First-principles data

DFT (r2SCAN) gives BaGe₂ (Pnma, orthorhombic) an rms atomic displacement of barium per Cartesian direction at 0 K of 0.043 angstrom and an rms atomic displacement of germanium per Cartesian direction at 0 K of 0.049 angstrom.
DFT (r2SCAN) gives NiCr2Se4 (C2/m) (at 300 K) a 50% quantile of the κ_L-weighted phonon frequency distribution of 67 cm⁻¹ and a 90% quantile of the κ_L-weighted phonon frequency distribution of 133 cm⁻¹.
HSE06 with spin–orbit coupling predicts that AgSn₂TeS₃ (R3̄m, rhombohedral) has an intrinsic S at 300 K of -191 μV/K, an intrinsic S at 600 K of -95 μV/K and an intrinsic S at 900 K of -97 μV/K.
HSE06 with spin–orbit coupling predicts that holes in Ta2O5 (Pmma) has a 900 K Seebeck coefficient when doped to 1e+18 carriers per cubic centimeter of 751 μV/K, a 900 K Seebeck coefficient when doped to 1e+19 carriers per cubic centimeter of 553 μV/K, a 900 K Seebeck coefficient when doped to 1e+20 carriers per cubic centimeter of 357 μV/K and a 900 K Seebeck coefficient when doped to 1e+21 carriers per cubic centimeter of 183 μV/K.